First-principles data

Task: estimate the OFR2 result for the (100) surface plane of BaZn₂AlGe (I4mm) (13.3 Å film).
Answer: electronic DOS in a window of about ±0.2 eV centered on the Fermi energy 0.383 states/eV per atom